First-principles data

Within PET-MAD-S 1.6 (machine-learned potential), BiSbTe3 in Cc is found to have an incompressibility of 17 GPa.
Sn2C3Si3 in P3m1 was studied in DFT-PBE, where its incompressibility equals 110 GPa.